Simulation summary

With PBEsol+U, we obtain for Sb substituting for Mo in scheelite-type SrMoO4 (space group I41/a) (1 in 4) a cell spin magnetic moment of 1 μ_B and a maximum local spin moment of 0.170 μ_B.

With DFT-PBEsol, we obtain for O-site N (site 12 of 13) in Ta3V3O13 (space group Cm) (1 out of 26) (remark: doubtful: it relaxed to a cell whose proportions differ from the given one's by over 8%) a cell spin magnetic moment of 7 μ_B and a maximum local spin moment of 1.050 μ_B.

With MS-B86bl, we obtain for Se-site P (site 1 of 3) in Rb2Sb2SSe3 (space group P1) (1 out of 12) a cell spin magnetic moment of 0.999 μ_B and a maximum local spin moment of 0.191 μ_B.

Calculations on In-site Hg (6-fold site) in brownmillerite Sr2In2O5 (space group Ima2) (1 out of 8) with DFT-r2SCAN (remark: doubtful: two programs disagree under PBEsol) yield a cell spin magnetic moment of 1 μ_B.

Calculations on Co-site Li (site 3 of 3) in Co3TeO6 (tricobalt tellurate) (space group R3) (1 out of 12) with DFT-HSE06 (remark: not the ground state) yield a cell spin magnetic moment of 32.03 μ_B and a maximum local spin moment of 2.653 μ_B.

Calculations on Sc substituting for Sn in CaSnO3 (space group R-3) (25% Sc) with SCAN+rVV10 yield a cell spin magnetic moment of 0.999 μ_B and a maximum local spin moment of 0.160 μ_B.

Calculations on Br-site I (site 1 of 4) in MoBr3 (molybdenum tribromide) (space group Pmmn) (1 out of 24) with DFT-r2SCAN yield a cell spin magnetic moment of 0.000 μ_B and a maximum local spin moment of 2.054 μ_B.

With DFT-PBEsol, we obtain for Co substituting for Al in Ag2Al2Se3Te (space group C2) (25% Co) a cell spin magnetic moment of 2.031 μ_B and a maximum local spin moment of 1.631 μ_B.

Calculations on Ge substituting for Co in Mn2CoAl (space group F-43m) (1 in 8) with DFT-PBEsol (remark: doubtful) yield a cell spin magnetic moment of 17 μ_B and a maximum local spin moment of 2.452 μ_B.

Calculations on I-site Te in PtBr2I2 (space group Cmmm) (1 out of 10) with rVV10 yield a cell spin magnetic moment of 0.997 μ_B and a maximum local spin moment of 0.429 μ_B.

With vdW-DF-cx, we obtain for Ag-site Pt in AgP3O8 (space group C2/m) (1 out of 4) a cell spin magnetic moment of 1 μ_B and a maximum local spin moment of 0.796 μ_B.

Calculations on a neutral missing O atom (site 1 of 7) in Sr2V2O7 (strontium pyrovanadate) (space group P-1) (44-atom simulation cell) with r²SCAN+D3(BJ) yield a cell spin magnetic moment of 2 μ_B and a maximum local spin moment of 0.692 μ_B.

With DFT (LDA), we obtain for Y-site Ba in orthorhombic lanthanum yttrium oxide (25% Ba-doped) a cell spin magnetic moment of 1 μ_B and a maximum local spin moment of 0.286 μ_B.

Calculations on the neutral C interstitial in MnHfAs2 (space group P-3m1) (32-atom simulation cell) with r²SCAN+rVV10 (remark: doubtful) yield a cell spin magnetic moment of 32.48 μ_B.

With r²SCAN+D4, we obtain for a neutral Ag-on-Al antisite defect (site 1 of 2) in LiAgAl2Se4 (space group I-4) (32-atom simulation cell) (remark: doubtful: the moment doesn't fit the electron count, so bands are partly filled on this k-mesh) a cell spin magnetic moment of 1.335 μ_B and a maximum local spin moment of 0.178 μ_B.

Calculations on Lu substituting for Er in Rb2NaErF6 (space group Fm-3m) (1 in 4) with DFT-PBEsol yield a cell spin magnetic moment of 9 μ_B and a maximum local spin moment of 2.895 μ_B.